Simulation summary

MgCdSSe (Pm) was studied in mBEEF (remark: doubtful: it includes the strain energy of another functional's geometry), where its formation energy equals -1.12 eV per atom.